Calculated properties

We ran HSE06 on pyrite PtN₂ (uniaxial strain ∥ [001]: +0.5%) and found that its computed energy band gap is 2.62 eV.
When PtFe₂ [C2/m] (P = 3 GPa) is calculated with PBEsol+DMFT, the computed energy band gap is 0.00 eV.